Computed values

crystal	symmetry	system	theory	remark	isotropic ¹⁷⁷Hf hyperfine coupling a [MHz]	axial ¹⁷⁷Hf hyperfine coupling b (A∥ = a + 2b) [MHz]
polar orthorhombic hafnium(IV) oxide	Pca2₁	O vacancy (VO), charge +1, spin 1/2, on the O site with 3 Hf at a mean 2.10 Å, about C1 symmetry, nucleus: Hf with 6 O at 2.10 to 2.20 Å, with the most spin	DD-PBE0 on HSE06 geometries	hardly checked against measurements for such a metal; the electron may be partly the host's own; the orbital term is left out, and may be large; the isotropic part lacks core polarization	195	13.7